Q: What does HSE06 give for Hf2Mo3Pt (R-3m)?
A: The elastic constant C33 is 356.4 GPa, the elastic constant C44 is 64.67 GPa, the ν (Hill average) is 0.355, the polycrystalline longitudinal sound velocity is 4.852 km s⁻¹, the transverse wave speed cT in a polycrystalline solid is 2.301 km s⁻¹ and the elastic-constant Debye temperature TD is 296.9 K.

Q: What does HISS give for Pt4Cu (I4/m)?
A: The elastic constant C33 is 315.4 GPa, the elastic constant C44 is 117.2 GPa, the ν (Hill average) is 0.365, the polycrystalline longitudinal sound velocity is 4.204 km s⁻¹, the transverse wave speed cT in a polycrystalline solid is 1.937 km s⁻¹ and the elastic-constant Debye temperature TD is 266.5 K.

Q: What does BEEF-vdW give for Sc2GaAlN4 (P4/mmm)?
A: The elastic constant C33 is 326.5 GPa, the elastic constant C44 is 169.7 GPa, the ν (Hill average) is 0.200, the polycrystalline longitudinal sound velocity is 9.043 km s⁻¹, the transverse wave speed cT in a polycrystalline solid is 5.535 km s⁻¹ and the elastic-constant Debye temperature TD is 829.9 K.

Task: estimate the PBEsol result for SrThI6 (R-3).
Answer: elastic constant C33 18.43 GPa, elastic constant C44 7.87 GPa, ν (Hill average) 0.286, polycrystalline longitudinal sound velocity 1.944 km s⁻¹, transverse wave speed cT in a polycrystalline solid 1.064 km s⁻¹ and elastic-constant Debye temperature TD 99.36 K

Q: What does HSE06 give for Ca2ZnPtN (P4/mmm)?
A: The elastic constant C33 is 157.0 GPa, the elastic constant C44 is 45.81 GPa, the ν (Hill average) is 0.271, the polycrystalline longitudinal sound velocity is 4.502 km s⁻¹, the transverse wave speed cT in a polycrystalline solid is 2.525 km s⁻¹ and the elastic-constant Debye temperature TD is 316.8 K.

Task: estimate the HSE06 result for HfZrV2Ge2 (I4mm).
Answer: elastic constant C33 326.0 GPa, elastic constant C44 107.9 GPa and ν (Hill average) 0.272

Q: What does r2SCAN give for Ti2In (P63/mmc)?
A: The elastic constant C33 is 232.2 GPa, the elastic constant C44 is 54.45 GPa, the ν (Hill average) is 0.284, the polycrystalline longitudinal sound velocity is 5.502 km s⁻¹, the transverse wave speed cT in a polycrystalline solid is 3.024 km s⁻¹ and the elastic-constant Debye temperature TD is 379.9 K.

Task: estimate the PBEsol result for Ti2AgAl3 (P3m1).
Answer: elastic constant C33 232.0 GPa, elastic constant C44 35.89 GPa, polarization-averaged intraband plasma energy 3.996 eV, basal-plane Drude plasma energy ħω_p 4.381 eV, Drude plasma frequency for light polarized along c 3.083 eV and orientationally averaged ρλ figure of merit 12.13 10⁻¹⁶ Ω m²